DFT results

B1 MgO, Mg-site Nb, charge +2, spin 1/2, about D4h symmetry, nucleus: Nb with 6 O at 2.00 to 2.09 Å, part of the defect and with the most spin by r2SCAN on HSE06 geometries (remark: not checked against measurements) → ⁹³Nb quadrupolar coupling constant (CQ) -28.7 MHz